{"formula": "olivine-type Li2ZnCl4", "xc": "r2SCAN", "electron polaron coupling constant α": 3.22, "polaron binding energy for electrons [meV]": 133, "m*_pol (electron) [m_e]": 1.1, "Fröhlich coupling constant α for holes": 7.37, "mean LO phonon frequency ωLO [meV]": 40}
{"formula": "rhombohedral Ba3V2O8", "sg": "R-3m", "xc": "r2SCAN", "electron polaron coupling constant α": 7.19, "Fröhlich coupling constant α for holes": 7.88, "mean LO phonon frequency ωLO [meV]": 34}
{"formula": "cubic La2ZnSe4", "sg": "Fd-3m", "xc": "r²SCAN+rVV10 and r²SCAN", "electron polaron coupling constant α": 1.03, "polaron binding energy for electrons [meV]": 25, "m*_pol (electron) [m_e]": 0.27, "Fröhlich coupling constant α for holes": 2.39, "E_bind of the hole polaron [meV]": 60, "hole effective mass including the polaron correction [m_e]": 2.3}
{"formula": "Ca2P2Se6", "sg": "P21/c", "xc": "r2SCAN", "electron polaron coupling constant α": 2.46, "polaron binding energy for electrons [meV]": 59, "m*_pol (electron) [m_e]": 2.9, "mean LO phonon frequency ωLO [meV]": 23}
{"formula": "K2NaGaAs2", "sg": "Ibam", "xc": "r²SCAN+rVV10 and r²SCAN", "electron polaron coupling constant α": 0.658, "polaron binding energy for electrons [meV]": 15, "m*_pol (electron) [m_e]": 0.18, "mean LO phonon frequency ωLO [meV]": 23}
{"formula": "rhombohedral NaHoSe2", "sg": "R-3m", "xc": "r²SCAN+rVV10 and r²SCAN", "electron polaron coupling constant α": 1.73, "polaron binding energy for electrons [meV]": 47, "m*_pol (electron) [m_e]": 0.70, "Fröhlich coupling constant α for holes": 1.92, "E_bind of the hole polaron [meV]": 53, "hole effective mass including the polaron correction [m_e]": 1.1}
{"formula": "triclinic WSb2O6", "sg": "P-1", "xc": "r2SCAN", "electron polaron coupling constant α": 2.65, "polaron binding energy for electrons [meV]": 159, "m*_pol (electron) [m_e]": 1.8, "Fröhlich coupling constant α for holes": 3.50, "E_bind of the hole polaron [meV]": 216, "mean LO phonon frequency ωLO [meV]": 58}
{"formula": "monoclinic Na2B2Se7", "sg": "C2/c", "xc": "r2SCAN", "electron polaron coupling constant α": 2.74, "polaron binding energy for electrons [meV]": 42, "m*_pol (electron) [m_e]": 1.2, "Fröhlich coupling constant α for holes": 4.18, "E_bind of the hole polaron [meV]": 64, "mean LO phonon frequency ωLO [meV]": 15}
{"formula": "monoclinic Ta2O5", "sg": "C2/m", "xc": "r2SCAN", "electron polaron coupling constant α": 1.88, "polaron binding energy for electrons [meV]": 160, "m*_pol (electron) [m_e]": 0.75, "mean LO phonon frequency ωLO [meV]": 84}
{"formula": "ZnSb2", "sg": "P21/c", "xc": "r²SCAN+rVV10 and r²SCAN", "electron polaron coupling constant α": 0.052, "polaron binding energy for electrons [meV]": 0.90, "m*_pol (electron) [m_e]": 0.13, "Fröhlich coupling constant α for holes": 0.082, "E_bind of the hole polaron [meV]": 1.5, "hole effective mass including the polaron correction [m_e]": 0.23}
{"formula": "La2ThS5", "sg": "Pnma", "xc": "r2SCAN", "electron polaron coupling constant α": 1.57, "polaron binding energy for electrons [meV]": 57, "m*_pol (electron) [m_e]": 1.0, "Fröhlich coupling constant α for holes": 1.46, "E_bind of the hole polaron [meV]": 53, "hole effective mass including the polaron correction [m_e]": 0.84}
{"formula": "orthorhombic Na4P2Se6", "sg": "Cmce", "xc": "r²SCAN+rVV10 and r²SCAN", "electron polaron coupling constant α": 1.27, "polaron binding energy for electrons [meV]": 29, "m*_pol (electron) [m_e]": 0.49, "mean LO phonon frequency ωLO [meV]": 23}